Compound	Space group	Theory	Result
CuNb2Br2F12	P-1	rev-vdW-DF2	maximum atomic magnetic moment μ$_{max}$ 0.56 Bohr magnetons; magnetic polarization J 0.00 T; energy of the lowest non-ferromagnetic order relative to the ferromagnetic state -21 meV per magnetic atom
PaSb	R-3m, #166	r²SCAN+rVV10	maximum atomic magnetic moment μ$_{max}$ 1.12 Bohr magnetons; magnetic polarization J 0.00 T; magnitude of the spin polarization at the Fermi level 0.00 %